Task: estimate the r2SCAN+SOC result for Si incorporated on the As sublattice (SiAs) in ordered TaAs<sub>0.4</sub>P<sub>0.6</sub> (P-6m2) (1 in 6) (remark: doubtful).
Answer: density of states within about 0.4 eV of the Fermi level 0.265 states/eV per atom

Q: What does PET-OMat-S (machine-learned potential) give for Cd<sub>3</sub>ZnSTe<sub>3</sub> (R3m)?
A: The transverse speed of sound in a polycrystal is 1.697 km/s and the elastic Debye temperature is 178.7 K.

Q: What does SOGGA give for a neutral Ti vacancy (VTi) (next to 12 Fe, 1 Pt and 3 Ti) in PtFe<sub>8</sub>Ti<sub>3</sub> (P3m1) (36-atom cell) (remark: doubtful)?
A: The density of states within about 0.4 eV of the Fermi level is 1.140 states/eV per atom, the spin polarisation near the Fermi level is -13.92 %, the net spin moment of the cell is 41.12 μB and the largest spin moment on one atom is 2.077 μB.

Task: estimate the DFT-r2SCAN result for a neutral As vacancy (VAs) in Y<sub>6</sub>SiAs<sub>2</sub>Se<sub>3</sub> (C2/m) (36-atom cell).
Answer: density of states within about 0.4 eV of the Fermi level 0.313 states/eV per atom

Task: estimate the DFT (LDA) result for Re substituting for Mg in chalcopyrite MgSiP2 (I-42d) (25% Re) (remark: doubtful).
Answer: net spin moment of the cell 0.001 μB and largest spin moment on one atom 0.000 μB

Q: What does HISS give for AlTa<sub>3</sub>C<sub>2</sub> (P6<sub>3</sub>/mmc)?
A: The density of states within about 0.4 eV of the Fermi level is 0.106 states/eV per atom.

Task: estimate the PBEsol+DMFT result for Hf incorporated on the W sublattice (HfW) in MoWTaP<sub>3</sub> (R3) (1 in 4).
Answer: largest lasting moment of a d shell in the paramagnet 0.091 μB and largest instantaneous moment of a d shell 1.739 μB

Task: estimate the DFT-HSE06 result for Mo<sub>3</sub>Sc<sub>15</sub>N<sub>16</sub>F<sub>2</sub> (P-1) (close pair).
Answer: density of states within about 0.4 eV of the Fermi level 0.170 states/eV per atom

Q: What does DFT-PBEsol give for Au<sub>2</sub>NiMo (P4mm)?
A: The bulk modulus is 210 GPa.

Task: estimate the BLYP result for a neutral interstitial H atom (H<sub>i</sub>) in NiPt<sub>14</sub>V (P4/mmm) (32-atom cell, from the pure elements) (remark: doubtful: it includes the strain energy of another functional's geometry).
Answer: formation energy 1.12 eV

Q: What does PET-OMat-S (machine-learned potential) give for the (100) surface of D022 VAl3 (I4/mmm) (7.5 Å film)?
A: The surface energy is 1.83 J/m2.

Q: What does DFT-HSE06 give for Mn substituting for Ag (site 1 of 3) in Ag2SnSe3 (Fdd2) (1 in 8) (remark: doubtful: it includes the strain energy of another functional's geometry)?
A: The substitution energy is -0.61 eV.

Task: estimate the r2SCAN+SOC result for the (11-20) PdRh<sub>2</sub>Ru surface (R-3m) (5.4 Å film).
Answer: surface energy 2.53 J/m2

Task: estimate the DFT-r2SCAN result for a substitutional Cr atom (CrGe) in diamond-cubic germanium (1 in 54) (remark: doubtful: the moment doesn't fit the electron count, so bands are partly filled on this k-mesh).
Answer: net spin moment of the cell 2.212 μB and largest spin moment on one atom 2.932 μB

Q: What does DFT-r2SCAN give for a neutral interstitial Cu atom (Cu<sub>i</sub>) in ZnCd<sub>2</sub>Mg<sub>2</sub>Te<sub>5</sub> (Cm) (40-atom cell, from the pure elements)?
A: The formation energy is 2.08 eV.

Q: What does DFT-HSE06 give for MoTiV<sub>2</sub>O<sub>8</sub> (Cmm2) (remark: doubtful)?
A: The calculated band gap is 0.50 eV.

Task: estimate the EAM (force field) result for Cu<sub>7</sub>Ag (I4/mmm).
Answer: bulk modulus 142 GPa

Task: estimate the r2SCAN+rVV10+SOC result for S incorporated on the Se sublattice (SSe) (6-fold site) in Y<sub>4</sub>Se<sub>3</sub>O<sub>2</sub> (C2/m) (1 in 9) (remark: doubtful: it includes the strain energy of another functional's geometry).
Answer: substitution energy -0.75 eV

Task: estimate the DFT-r2SCAN result for a neutral Te-on-Se antisite (TeSe) (site 5 of 5) in Hg<sub>2</sub>Cd<sub>4</sub>Se<sub>5</sub>Te (Cm) (36-atom cell).
Answer: mean outward shift of the defect site's first shell of neighbours 0.130 Å and largest shift of a host atom 0.145 Å

Q: What does DFT-HSE06 give for GaCdAsSe (R3m)?
A: The volume is 25.6 Å³/atom.

Task: estimate the DFT-PBEsol result for a thin film exposing the (010) face of In<sub>2</sub>La<sub>3</sub> (about 7 Å thick, with Al for the outermost In).
Answer: density of states within about 0.2 eV of the Fermi level 1.225 states/eV per atom

Task: estimate the DFT-PBEsol result for Li substituting for As in CdAs2 (I4122) (1 in 16).
Answer: substitution energy 0.86 eV

Task: estimate the DFT-r2SCAN result for the (11-20) A-type gadolinium oxide surface (3.7 Å film).
Answer: largest spin moment on one atom 6.754 μB

Task: estimate the SOGGA result for Rh2In9 (P21/c).
Answer: density of states within about 0.4 eV of the Fermi level 0.345 states/eV per atom